Calculated properties

DFT-r2SCAN predicts that an O atom (bonded to 3 In and 1 Ga at 1.84 to 2.61 Å) in low-density non-crystalline InGaZnO4 (mass density 5.53 g/cm³) (defect-free, melt-quenched sample 5) (remark: such values missed their lab check; a learned potential made the glass) has a ¹⁷O C_Q of 3.57 MHz and an EFG asymmetry parameter η of 0.26.